Formula	System	Functional	Remark	Mean phonon-defect scattering rate from the force-constant change alone (2 THz) [ns⁻¹]	Mean phonon-defect scattering rate from the force-constant change alone (3 THz) [ns⁻¹]	Mean phonon-defect scattering rate from the force-constant change alone (4 THz) [ns⁻¹]	Mean phonon-defect scattering rate from the force-constant change alone (6 THz) [ns⁻¹]	Mean phonon-defect scattering rate from the force-constant change alone (8 THz) [ns⁻¹]	Mean phonon-defect scattering rate from the force-constant change alone (12 THz) [ns⁻¹]
4H-carborundum	Si-site Ga, 4H polytype, hexagonal (h) Si site, charge -1, no free-carrier scattering, 1e20 defects/cm³	PBEsol (partly with r2SCAN force constants) + T-matrix and Boltzmann transport	the same calculation in r2SCAN missed its lab check on dopants that give free carriers; the defect's scattering is probably a little low; from a small supercell, whose images affect the defect strongly	0.010	0.056	0.22	2.8	29	27